Task: estimate the WC result for YPdGa in P-62m (-2.4% biaxial strain in the (0001) plane) (remark: doubtful).
Answer: D(E) averaged from about 0.2 eV below to about 0.2 eV above EF 0.693 states/eV per atom

Q: What does r2SCAN meta-GGA give for Mn5Ni in Amm2, no. 38?
A: The D(E) averaged from about 0.2 eV below to about 0.2 eV above EF is 1.264 states/eV per atom.